- orthorhombic Y₃As₂S (Immm): r²SCAN ε_2 at 0.5 eV excluding the intraband (Drude) term 4.4, ε_2 at 0.75 eV excluding the intraband (Drude) term 1.0, ε_2 at 1 eV excluding the intraband (Drude) term 0.41, ε_2 at 1.25 eV excluding the intraband (Drude) term 0.23, ε_2 at 1.5 eV excluding the intraband (Drude) term 0.15, ε_2 at 2 eV excluding the intraband (Drude) term 3.1
- tetragonal LaMg₂InGa (I4mm): r²SCAN ε_2 at 3 eV excluding the intraband (Drude) term 11, ε_2 at 5 eV excluding the intraband (Drude) term 5.9
- tetragonal VNiZn₂ (P4/mmm): r²SCAN ε_2 at 0.5 eV excluding the intraband (Drude) term 49, ε_2 at 0.75 eV excluding the intraband (Drude) term 29, ε_2 at 1 eV excluding the intraband (Drude) term 29, ε_2 at 1.25 eV excluding the intraband (Drude) term 29, ε_2 at 1.5 eV excluding the intraband (Drude) term 31, ε_2 at 2 eV excluding the intraband (Drude) term 23
- Pd3Zn5 (Fmmm): r²SCAN ε_2 at 0.5 eV excluding the intraband (Drude) term 66, ε_2 at 0.75 eV excluding the intraband (Drude) term 38, ε_2 at 1 eV excluding the intraband (Drude) term 22, ε_2 at 1.25 eV excluding the intraband (Drude) term 17, ε_2 at 1.5 eV excluding the intraband (Drude) term 11, ε_2 at 2 eV excluding the intraband (Drude) term 7.8